Simulation summary

Q: What does rev-vdW-DF2 give for an ordered monolayer of the thiol C11H22S (R-SH → RS* + ½ H2, R = undec-10-enyl) on bare Ir(111) surface (4.49 molecules per nm², 2 per cell) (remark: not checked against measurements)?
A: The Φ_bare is 5.78 eV.

Q: What does r2SCAN+rVV10 on rev-vdW-DF2 geometries give for an ordered monolayer of the carboxylic acid C11H5F17O2 (R-COOH → RCOO* + ½ H2, R = 1H,1H,2H,2H-perfluorodecyl) on bare Ti(0001) surface (2.25 molecules per nm², 1 per cell) (remark: not checked against measurements; r2SCAN+rVV10's magnetism here may be an artefact)?
A: The Φ_bare is 4.63 eV.

Q: What does r2SCAN+rVV10 on rev-vdW-DF2 geometries give for an ordered monolayer of the carboxylic acid C12H24O3 (R-COOH → RCOO* + ½ H2, R = 11-hydroxyundecyl) on bare Al(111) surface (3.63 molecules per nm², 1 per cell) (remark: not checked against measurements)?
A: The Φ_bare is 4.17 eV.

Q: What does r2SCAN+rVV10 on rev-vdW-DF2 geometries give for an ordered monolayer of the thiol C6H6S (R-SH → RS* + H*, R = phenyl, H* on a surface anion) on unmodified RuO2 (110) surface (3.4 molecules per nm², 2 per cell) (remark: not checked against measurements; r2SCAN+rVV10's magnetism here may be an artefact)?
A: The Φ_bare is 5.61 eV.

Task: estimate the BEEF-vdW on rev-vdW-DF2 geometries result for an ordered monolayer of the thiol C10H5F17S (R-SH → RS* + ½ H2, R = 1H,1H,2H,2H-perfluorodecyl) on bare Cu(110) surface (2.79 molecules per nm², 1 per cell) (remark: not checked against measurements).
Answer: Φ_bare 4.67 eV

Q: What does BEEF-vdW on rev-vdW-DF2 geometries give for an ordered monolayer of the thiol C6HF5S (R-SH → RS* + ½ H2, R = pentafluorophenyl) on bare Ag(111) surface (2.78 molecules per nm², 1 per cell) (remark: not checked against measurements)?
A: The Φ_bare is 4.65 eV.